Simulation summary

AuBrCa2O2 in R-3m was studied in PBEsol, where its effective mass of electrons equals 0.52 mₑ.
Within r2SCAN, H6IrMgNa in F-43m is found to have a lowest optical phonon frequency at Γ (imaginary shown as negative) of 134.4 cm-1, a mean clamped-ion dielectric constant of 3.970, an orientationally averaged refractive index in the long-wavelength limit of 1.992 and a birefringence Δn (ne − no) of 0.000.
Within optB86b-vdW, ordered BeGeP1.5Sb0.5 in C2 is found to have an average volume per atom of 19.3 Å^3/atom.
NbSi4Ti in C2/m was studied in SG4, where its average DOS within approximately ±0.2 eV of the Fermi level equals 0.508 states/eV per atom.
BrClILi3 in Cc (+1.5% biaxial strain parallel to (100)) was studied in PET-OMAD-S (machine-learned potential), where its average volume per atom equals 25.5 Å^3/atom.
Within PET-OMat-S (machine-learned potential), Mg4ScSr in F-43m (uniaxially strained by +1.6% along [110]) is found to have an average volume per atom of 27.2 Å^3/atom.
Ag2AuPd9 in P-3m1 was studied in HSE06, where its average volume per atom equals 15.5 Å^3/atom.
Within GFN1-xTB (tight binding), ordered In0.2Al0.8P0.8As0.2 in R3m is found to have an average volume per atom of 22.4 Å^3/atom.
Ir3Ni in R-3m was studied in MACE-MPA-0 (machine-learned potential), where its bulk modulus equals 343 GPa.
Within PBEsol, La3NiAg2 in P4/mmm is found to have a lowest optical phonon frequency at Γ (imaginary shown as negative) of 29.20 cm-1.
MgO5SiTi in Cc was studied in r2SCAN+D3(BJ) (remark: without LO-TO splitting), where its top zone-centre optical mode equals 1016 cm-1.
Within LDA, TiF in R-3m (+1% biaxial strain in the (0001) plane) is found to have a calculated band gap Eg of 0.00 eV.
Within SCAN, In4LaCd in P4/mmm is found to have a calculated band gap Eg of 0.00 eV.
Within PBEsol+SOC, Pt2CdCu in P4/mmm is found to have an average volume per atom of 14.9 Å^3/atom.
Within PBEsol, CuBS2 in I-42d (+1% uniaxial strain along [110], other dimensions held) is found to have a lowest optical phonon frequency at Γ (imaginary shown as negative) of 101.2 cm-1, a mean clamped-ion dielectric constant of 8.642 and an orientationally averaged refractive index in the long-wavelength limit of 2.940.
HfO3Zn in Amm2 was studied in PBE0+SOC (remark: without LO-TO splitting), where its top zone-centre optical mode equals 802 cm-1.
Within rSCAN, AgCo2Ta in P4/mmm is found to have an average volume per atom of 13.8 Å^3/atom.
FeScF6 in R-3 was studied in PBEsol, where its elastic tensor component C44 equals 27.93 GPa, its highest spin magnetic moment among all atomic sites equals 4.066 Bohr magnetons, its Hill-averaged Poisson ratio equals -0.088, its longitudinal sound velocity vl (polycrystalline) equals 3.919 km s⁻¹, its transverse wave speed cT in a polycrystalline solid equals 2.881 km s⁻¹ and its ΘD (elastic) equals 376.8 K.
Within r2SCAN+D3(BJ), GeTaV in P4/nmm is found to have an average DOS within approximately ±0.4 eV of the Fermi level of 0.535 states/eV per atom.
Within r2SCAN, HgGaS2 in I4/mcm (remark: without LO-TO splitting) is found to have a top zone-centre optical mode of 352 cm-1.
Within rVV10, Se4Sn3Te2 in P-3m1 is found to have an average DOS within approximately ±0.2 eV of the Fermi level of 0.389 states/eV per atom, a Voigt–Reuss–Hill shear modulus of 10.09 GPa, a polycrystalline Young's modulus (Hill) of 26.65 GPa, an elastic tensor component C11 of 63.02 GPa, an elastic tensor component C12 of 24.08 GPa and an elastic tensor component C13 of 22.04 GPa.
Within PBEsol, Cu4ScY in C2/m is found to have a calculated band gap Eg of 0.00 eV.
ordered K0.5Rb0.5LiTe in P4mm was studied in PBEsol, where its average volume per atom equals 30.3 Å^3/atom.
BaFeP2Rh in I-4m2 was studied in HSE06 (remark: without LO-TO splitting), where its top zone-centre optical mode equals 414 cm-1.